Simulation summary

Within MACE-MPA-0 (machine-learned potential), a neutral Cu vacancy (6-fold site) in Y2Ni2Cu3 in C2/m (28-atom cell, from the pure elements) is found to have an E_f of 1.23 eV. Te_i⁰ in Ti2SbTe2 in R-3m (35-atom supercell, referenced to the pure elements) was studied in r²SCAN+D3(BJ)+SOC (remark: doubtful: it includes the strain energy of another functional's geometry), where its E_f equals 1.99 eV. Within PET-OMat-S (machine-learned potential), a neutral As-on-Al antisite (site 2 of 5) in In2Al5As6Sb in Cm (42-atom cell, from the pure elements) is found to have an E_f of 1.92 eV. Si_Pt⁰ (site 1 of 2) in ScHfPt4Si2 in Amm2 (32-atom supercell, referenced to the pure elements) was studied in r2SCAN, where its E_f equals 2.14 eV. Within PBEsol, Se_S⁰ (site 1 of 3) in Zn3Al2S5Se in R3 (33-atom supercell, referenced to the pure elements) is found to have an E_f of 0.46 eV. Within PBEsol, Sr_i⁰ in Sr2Al7Si in P-4m2 (40-atom supercell, referenced to the pure elements) is found to have an E_f of 3.48 eV. Within LDA, a neutral Cu-on-Pd antisite in Pd2CuIn4 in R-3m (28-atom cell, from the pure elements) (remark: doubtful: it includes the strain energy of another functional's geometry) is found to have an E_f of 1.15 eV. Zr_Hf⁰ (site 2 of 2) in Hf4ZrTiN6 in P3 (36-atom supercell, referenced to the pure elements) was studied in PBEsol, where its E_f equals -0.04 eV. C_i⁰ in SrRh6As4 in P-6m2 (33-atom supercell, referenced to the pure elements) was studied in TM (remark: doubtful: it includes the strain energy of another functional's geometry), where its E_f equals 3.44 eV. Vac_S⁰ (next to 2 Re and 1 V) in V2ReMoS8 in Pmm2 (24-atom supercell, referenced to the pure elements) was studied in rVV10, where its E_f equals 2.90 eV. V_In⁰ (next to 1 N) in In4NP3 in Pmm2 (32-atom supercell, referenced to the pure elements) was studied in r2SCAN, where its E_f equals 4.69 eV. V_Co⁰ in MgCoB in P4/nmm (24-atom supercell, referenced to the pure elements) was studied in r²SCAN+rVV10, where its E_f equals 2.53 eV. H_i⁰ in AcCoOsO6 in P312 (27-atom supercell, referenced to the pure elements) was studied in r²SCAN+rVV10 (remark: doubtful: it includes the strain energy of another functional's geometry), where its E_f equals -0.58 eV. Within PBEsol, a neutral Ba vacancy (13-fold site) in Ba4Ni in Fdd2 (30-atom cell, Ni-rich) is found to have an E_f of 1.35 eV. A neutral Pt vacancy in SrPtAl6 in P4/mmm (32-atom cell, from the pure elements) was studied in PET-OMat-S (machine-learned potential), where its E_f equals 3.76 eV. V_Ir⁰ in ZrTiIr2Co2Zn2 in P-4m2 (32-atom supercell, referenced to the pure elements) was studied in SevenNet-0 (machine-learned potential), where its E_f equals 1.56 eV. A neutral Se vacancy (3-fold site) in SrCuMnSe3 in Cmcm (36-atom cell, from the pure elements) was studied in PBEsol, where its E_f equals 1.39 eV. V_N⁰ (site 4 of 6) in InGa3Al2N6 in P3m1 (36-atom supercell, referenced to the pure elements) was studied in r2SCAN, where its E_f equals 4.51 eV. Within optB88-vdW, a neutral Cu-on-Y antisite in Y2CuZnAs2O2 in P-4m2 (32-atom cell, from the pure elements) (remark: doubtful: it includes the strain energy of another functional's geometry) is found to have an E_f of 7.49 eV. Within HSE06, a neutral Pd vacancy (site 3 of 5) in ZrTiPd14 in P4/mmm (32-atom cell, from the pure elements) (remark: doubtful: it includes the strain energy of another functional's geometry) is found to have an E_f of 1.74 eV. Within r2SCAN, V_As⁰ (next to 2 B and 2 Ga) in Ga3B2As5 in Imm2 (50-atom supercell, referenced to the pure elements) is found to have an E_f of 3.07 eV. A neutral Mg vacancy in Mg6Bi2N in Fm-3m (36-atom cell, from the pure elements) was studied in r2SCAN, where its E_f equals -0.69 eV. Within WC, V_P⁰ in SrAuP in Pmmm (24-atom supercell, referenced to the pure elements) (remark: doubtful: it includes the strain energy of another functional's geometry) is found to have an E_f of 1.80 eV. Within MACE-MPA-0+D3(BJ) (machine-learned potential), V_Hf⁰ in HfSnS4 in C2/m (36-atom supercell, referenced to the pure elements) (remark: doubtful) is found to have an E_f of 7.16 eV.